formula & space group & case & measured & functional & remark & result \\
\hline
RbK2IrH6 & Fm-3m & neutral Rb-on-K antisite, 30-atom cell & - & LDA & - & computed widest band gap in the vicinity of the Fermi level 3.083 eV; computed energy of the lowest unoccupied state relative to the highest occupied state 3.083 eV \\
CsLaTe$_{2}$ & R$\bar{3}$m, #166 & S$_{\mathrm{Te}}$, 1 in every 14 substituted & - & DD-r²SCANH & - & computed widest band gap in the vicinity of the Fermi level 2.995 eV; computed energy of the lowest unoccupied state relative to the highest occupied state 2.995 eV \\
Sn$_{4}$S$_{6}$SeTe & R3m, #160 & v$_{\mathrm{S}}^{0}$ (site 2 of 2), supercell of 24 atoms & - & HSE06 & - & computed widest band gap in the vicinity of the Fermi level 0.317 eV; computed energy of the lowest unoccupied state relative to the highest occupied state 0.317 eV \\
MnZn$_{2}$WO$_{6}$ & R3, #146 & Cd$_{\mathrm{Mn}}$, 1 in every 4 substituted & - & HSE06 & not the ground state & computed widest band gap in the vicinity of the Fermi level 2.803 eV; computed energy of the lowest unoccupied state relative to the highest occupied state 2.803 eV; total spin moment per cell 15 μ_B; maximum site-projected spin moment 4.344 μ_B \\
SrHfV$_{2}$O$_{8}$ & P$\bar{3}$m1, #164 & Va$_{\mathrm{O}}^{0}$ (1-fold site), supercell of 36 atoms & - & PBEsol & - & computed widest band gap in the vicinity of the Fermi level 1.880 eV; computed energy of the lowest unoccupied state relative to the highest occupied state 0.000 eV \\
CN & Pnnm & Se substituting for N, 1 in 32 & - & DSH & - & computed widest band gap in the vicinity of the Fermi level 3.226 eV; computed energy of the lowest unoccupied state relative to the highest occupied state 3.226 eV; total spin moment per cell 1 μ_B; maximum site-projected spin moment 0.427 μ_B \\
Ga7BAs4Sb4 & Amm2 & - & - & HSE06 & - & computed widest band gap in the vicinity of the Fermi level 0.774 eV; computed energy of the lowest unoccupied state relative to the highest occupied state 0.774 eV \\
MgCd$_{11}$Zn$_{12}$S$_{18}$Se$_{6}$ & Cm, #8 & - & - & HSE06 & - & computed widest band gap in the vicinity of the Fermi level 1.583 eV; computed energy of the lowest unoccupied state relative to the highest occupied state 1.583 eV \\
geikielite (MgTiO3) & R-3 & Zr substituting for Ti, 1 in 8 & undoped MgTiO3 (geikielite, R-3): band gap = 3.7 eV & DD-RSH-CAM & - & computed widest band gap in the vicinity of the Fermi level 6.898 eV; computed energy of the lowest unoccupied state relative to the highest occupied state 6.898 eV \\
Cd$_{4}$ZnSTe$_{4}$ & Cm, #8 & Bi$_{\mathrm{Te}}$ (site 2 of 4), 1 in every 12 substituted & - & r2SCAN & - & computed widest band gap in the vicinity of the Fermi level 0.666 eV; computed energy of the lowest unoccupied state relative to the highest occupied state 0.000 eV \\
CaBi$_{2}$O$_{6}$ & P4$_{2}$/mnm, #136 & v$_{\mathrm{Bi}}^{0}$, supercell of 36 atoms & - & HISS & - & computed widest band gap in the vicinity of the Fermi level 1.645 eV; computed energy of the lowest unoccupied state relative to the highest occupied state 1.645 eV; total spin moment per cell 5 μ_B; maximum site-projected spin moment 0.907 μ_B \\
CdI2-type hafnium disulphide & - & Pt$_{\mathrm{Hf}}$, 1 in every 9 substituted & HfS2 (P-3m1): band gap = 1.96 eV (n-type) & LDA & - & computed widest band gap in the vicinity of the Fermi level 0.993 eV; computed energy of the lowest unoccupied state relative to the highest occupied state 0.993 eV \\
K2Cd2STe2 & C2/m & Se substituting for S, 1 in 4 & - & HISS+SOC & - & computed widest band gap in the vicinity of the Fermi level 2.431 eV; computed energy of the lowest unoccupied state relative to the highest occupied state 2.431 eV \\
K$_{2}$AgVS$_{4}$ & C2/c, #15 & - & - & TASK & - & computed widest band gap in the vicinity of the Fermi level 1.851 eV; computed energy of the lowest unoccupied state relative to the highest occupied state 1.851 eV \\
In$_{6}$Ga$_{2}$PtO$_{8}$ & Fm$\bar{3}$m, #225 & Zn$_{\mathrm{Ga}}$, 1 in every 4 substituted & - & HISS & - & computed widest band gap in the vicinity of the Fermi level 1.820 eV; computed energy of the lowest unoccupied state relative to the highest occupied state 0.000 eV; total spin moment per cell 1 μ_B; maximum site-projected spin moment 0.039 μ_B \\
AgNCO & R$\bar{3}$, #148 & v$_{\mathrm{O}}^{0}$, supercell of 24 atoms & - & vdW-DF-cx & - & computed widest band gap in the vicinity of the Fermi level 2.658 eV; computed energy of the lowest unoccupied state relative to the highest occupied state 2.658 eV \\